Q: What does MACE-MPA-0 (machine-learned potential) give for MnCo8Pt2Pd [#38]?
A: The lowest optical phonon at the zone centre (negative if imaginary) is 79.11 cm⁻¹.

Q: What does DFT-PBEsol give for PdAu6Ga [#139]?
A: The lowest optical phonon at the zone centre (negative if imaginary) is 45.56 cm⁻¹.

Task: estimate the DFT-HSE06 result for Ca2MgGeN [#123].
Answer: lowest optical phonon at the zone centre (negative if imaginary) 52.13 cm⁻¹

Task: estimate the DFT (LDA) result for Ca3ZnO [#221].
Answer: lowest optical phonon at the zone centre (negative if imaginary) 108.7 cm⁻¹